amorphous In-Ga oxide (In:Ga = 1:1), In atom (bonded to 6 O; 4.00 Å from the defect) at interstitial H (charge +1; as a hydroxyl; nearest metals In at 2.7 Å, Ga at 2.7 Å, In at 2.7 Å, Ga at 2.8 Å and In at 2.9 Å)
functional: HSE06 on r2SCAN geometries
remark: such values missed their lab check, which had only other elements; a learned potential made the glass; includes a lasting rearrangement of the glass; the sign means little, as η is near 1
quadrupole coupling C_Q of ¹¹⁵In: 163 MHz

fluorinated m-ZrO2(-111) with 18.0 F/nm², ligand transfer F* + AlCl3 → Cl* + AlFCl2, which hands Cl to a top Zr atom (originally bonded to 5 F and 3 O), periodic surface cell, 1.33 nm² in area
functional: ωB97M-V//r2SCAN+rVV10
remark: not checked against measurements; the starting site has a lower form; the surface is metastable, as it has a lower form
adsorption energy before reaction (negative if bound): -1.56 eV
reaction energy (from the separated reactants to the separated products): 0.17 eV
reaction energy (from the separated reactants to the adsorbed products, before desorption): -0.84 eV
desorption energy of the gaseous product: 1.01 eV

Co at the Σ5 (310)[001] symmetric tilt grain boundary in fcc Cu, substituting for Cu, 1.24 solute atoms per nm²
functional: PBEsol + Landauer transport
remark: the same calculation in r2SCAN missed its lab check on pure metals' clean boundaries; the functionals differ widely on the added resistance; what a magnetic solute adds depends strongly on the functional; may not be converged
specific resistance of one spin channel alone (spin up): 0.312 fΩ m²
specific resistance of one spin channel alone (spin down): 0.659 fΩ m²

V⁺ + I dissociation channel of isolated VI⁺
functional: ωB97M-V//ωB97X-D3(BJ)
remark: not checked against measurements; includes a large, rough spin-orbit shift
dissociation energy at 0 K: 2.22 eV

gaseous AlH(OH)2⁺, doublet, cation of: hydridodihydroxoaluminium
functional: ωB97X-D3(BJ)
remark: a structure keeps a stray imaginary mode
Hirshfeld charge on the Al atom: 0.99 e
Hirshfeld charge on the lone H on the central Al: 0.10 e
least positive Hirshfeld charge on one hydroxo ligand: -0.11 e
most positive Hirshfeld charge on one hydroxo ligand: 0.03 e
Hirshfeld spin population on the Al atom: 0.17
Hirshfeld spin population on the lone H on the central Al: 0.42

clean Ru(0001) surface, reaction HfCp(NMe2)3 → Hf(C5H5)(NMe2)2* + NMe2* (HfCp(NMe2)3 = (cyclopentadienyl)tris(dimethylamido)hafnium) at a full inhibitor layer of iodoethane (bound by EtI → C2H4* + I* + ½ H2; 2.5 per nm²), supercell area 1.57 nm², p_gas = 10 Pa
functional: transition-state theory on optB88-vdW//r2SCAN+rVV10
remark: not checked against measurements; from a constrained structure, not a true saddle; the inhibitors move aside, over an unknown barrier; with estimated vibrations
log10 of the rate constant of the reaction from the adsorbed state in s⁻¹ (250 °C): -15.2

bulk crystalline LaF3 (space group P-3c1), etch reaction LaF3(s) + 2 Hacac(g) → LaF(acac)2(g) + 2 HF(g)
functional: rev-vdW-DF2//r2SCAN+rVV10
remark: only r2SCAN+rVV10 has a lab check's verdict
overall reaction energy per atom removed: 3.45 eV

zinc-blende GeSi, Br atom occupying a Ge lattice site, ordered model, q = +1, n_def = 1×10²⁰ cm⁻³, without phonon-carrier scattering
functional: PBEsol (partly with r2SCAN force constants) + T-matrix and Boltzmann transport
remark: the same calculation in r2SCAN missed its lab check on dopants that give free carriers; rough, as its electronic state depends on the k-points; the real, disordered material conducts heat much less well
mean phonon-defect scattering rate from the mass change alone (0.5 THz): 0.00012 ns⁻¹
mean phonon-defect scattering rate from the mass change alone (1 THz): 0.0022 ns⁻¹
mean phonon-defect scattering rate from the mass change alone (1.5 THz): 0.014 ns⁻¹
mean phonon-defect scattering rate from the mass change alone (2 THz): 0.089 ns⁻¹
mean phonon-defect scattering rate from the mass change alone (3 THz): 1.1 ns⁻¹
mean phonon-defect scattering rate from the mass change alone (4 THz): 0.91 ns⁻¹

Mo(110) with half a monolayer of O adsorbed at three-fold hollows in a (2×1) pattern, C atom (in C6H16NSi; bonded to 3 H and C; one of 4 alike) of reacted SiH3(NiPr2) (split into C6H16NSi (on O) and H (on Mo)), 0.89 nm⁻² coverage
functional: r2SCAN on r2SCAN+rVV10 geometries
remark: other products may be lower; the hole is probably overscreened in this small cell
Bader charge of C (with the core hole, counting its charge): -1.12 e
adsorbate's gain of Bader electrons with the core hole (which overstates the charge transfer): 0.38

a-Al2O3 slab with 7.2 surface OH per nm², reaction O-H* + AsH3 → O-AsH2* + H2, 1.11 nm² of surface per supercell
functional: ωB97M-V//r2SCAN+rVV10
remark: not checked against measurements; a product has no bond to the surface, and might desorb; includes a surface proton's move; one patch of a glass that a learned potential made; the slab has a lower form
reaction energy (from the separated reactants to the adsorbed products): 0.38 eV
reaction energy (from the separated reactants to the separated products): 0.50 eV
reaction energy (from the separated reactants to the separated products, with the surface annealed): 0.24 eV
desorption energy of the gaseous product: 0.13 eV

elemental gallium (space group Cmce), r2SCAN cell and atomic positions, with b > c > a
functional: r2SCAN + Boltzmann transport with a constant mean free path
remark: not checked against measurements
transverse orbital magnetoresistance Δρ/ρ (averaged over three axes, with field times mean free path at 100 T nm): 4.7 %
transverse orbital magnetoresistance Δρ/ρ (averaged over three axes, with field times mean free path at 1000 T nm): 76 %
longitudinal orbital magnetoresistance Δρ/ρ (averaged over three axes, with field times mean free path at 100 T nm): 1.8 %
longitudinal orbital magnetoresistance Δρ/ρ (averaged over three axes, with field times mean free path at 1000 T nm): 29 %

slab model of the tetragonal HfO2 (101) surface (P42/nmc, free-standing, 6 cation layers), indexed with a = 3.6 Å, b = 3.6 Å, c = 5.2 Å, coverage of 2 H2O per 45 Å² on each surface
functional: r2SCAN+rVV10
remark: not checked against measurements; sensitive to the arrangement of H
mean bond length of O bound to 3 cations (at the face with the lower vacuum level): 2.11 Å
mean Bader charge of O bound to 3 cations (at the face with the lower vacuum level): -1.32 e
mean bond length of O bound to 4 cations (at the face with the lower vacuum level): 2.18 Å
mean Bader charge of O bound to 4 cations (at the face with the lower vacuum level): -1.35 e
mean bond length of OH bound to 1 cation (at the face with the lower vacuum level): 2.04 Å
mean Bader charge of OH bound to 1 cation (at the face with the lower vacuum level): -0.65 e

the reactant complex of the gas-phase ligand exchange Ni(CH2CHCH2)2 + AlCl3 → Ni(CH2CHCH2)Cl + Al(CH2CHCH2)Cl2, singlet
functional: ωB97X-D3(BJ)
Ni-C distance (bond that the reaction breaks): 2.04 Å
Ni-C Mayer bond order (bond that the reaction breaks): 1.49
Al-Cl distance (bond that the reaction breaks): 2.16 Å
Al-Cl Mayer bond order (bond that the reaction breaks): 0.94
Ni-Cl distance (bond that the reaction forms): 2.62 Å
Ni-Cl Mayer bond order (bond that the reaction forms): 0.24

gaseous W(OMe)3⁻, triplet, anion of: trimethoxotungsten
functional: ωB97M-V//ωB97X-D3(BJ)
electronic energy of the singlet relative to the triplet: 0.45 eV

elemental rhodium (space group Fm-3m)
functional: r2SCAN
remark: not checked against measurements
Fermi surface area summed over both spins: 94.8 Å⁻²
mean Fermi velocity: 7.03 ×10⁵ m/s
density of states at the Fermi level: 1.22 states/(eV atom)

the reaction Ni(CH2CHCH2)Cp(g) + 2 SiH3N(CH3)2(g) → NiSi2(s) + 2 CH3NCH2(g) + 4 C2H2(g) + 5 H2(g)
functional: ωB97M(2) with measured sublimation enthalpies and rev-vdW-DF2's formation energy of the solid
remark: the same calculation in ωB97M-V missed its lab check
reaction enthalpy at 298 K: 9.99 eV